First-principles data

SCAN+rVV10 predicts that Sn substituting for Mg in post-perovskite MgGeO3 (space group Cmcm) (1 in 6) (remark: doubtful: it includes the strain energy of another functional's geometry) has an energy of substitution of 5.95 eV. DFT-LDA gives Sn substituting for Tl in KTlTe2 (space group #140) (1 in 8) (remark: doubtful: it includes the strain energy of another functional's geometry) an energy of substitution of -0.49 eV. GGA-PBEsol gives Hf substituting for Mo (site 3 of 4) in W2Mo7Pt3 (space group Pm) (1 in 14) an energy of substitution of -0.40 eV. HSE06 hybrid DFT predicts that Ga substituting for Ge in Mn2Ge (space group #194) (1 in 12) (remark: doubtful: it includes the strain energy of another functional's geometry) has an energy of substitution of -0.26 eV. HSE06 hybrid DFT gives Cu substituting for Zn (6-fold site) in Zn2TiO4 (space group P4322) (1 in 8) an energy of substitution of 1.74 eV. HSE06+D3(BJ) predicts that P substituting for S (site 1 of 3) in PdNb2S6 (space group #12) (1 in 18) has an energy of substitution of 1.88 eV. r2SCAN meta-GGA predicts that Au substituting for Pt in Zr4PtGa3 (space group #25) (1 in 4) has an energy of substitution of 1.15 eV. r²SCAN+rVV10 predicts that Zn substituting for Cu in Cu2O3 (space group Fdd2) (1 in 12) has an energy of substitution of -0.81 eV.